Computed values

We ran DFT (PBEsol) on carbon at the Σ7 (321)[-111] symmetric tilt grain boundary in body-centered cubic tungsten (1 solute atom per 0.94 nm²) (remark: the same calculation in r2SCAN missed its lab check) and found that its segregation energy from an interstitial site in bulk W (negative if bound) (most stable site) is -2.25 eV.